Computed values

## BP in Fm-3m
PBEsol+D3 results
density of states within about 0.2 eV of the Fermi energy: 0.374 states/eV per atom
average v_F: 10.93 10⁵ m/s

## ordered TiSi₀.₇₅Ge₀.₂₅ in Cmmm, No. 65
PET-MAD-S 1.6 (machine-learned potential) results
V/N: 14.8 Å3/atom

## ordered In₀.₂₅Ga₀.₂₅Al₀.₅N in Pm, No. 6, (010) biaxial strain, ε = +2.4%
GGA-PBE results
harmonic mean of the directional hole effective masses: 0.486 m₀

## Tc₂N in P6₃/mmc, No. 194
GGA-PBE results
ΔE_f: -0.14 eV per atom

## ordered Sn₀.₅Si₀.₅O₂ in P2₁, No. 4, at 6 GPa
SevenNet-0 (machine-learned potential) results
V/N: 12.2 Å3/atom

## BC2As in Pmm2, +2% biaxial strain in the (100) plane
GGA-PBE results
density of states within about 0.2 eV of the Fermi energy: 0.025 states/eV per atom

## SnSiC2 in P63mc, -1% uniaxial strain along [0001]
B3LYP results
theoretical band gap: 2.58 eV

## HfZr3O8 in C2/m
GGA-PBE results
V/N: 11.1 Å3/atom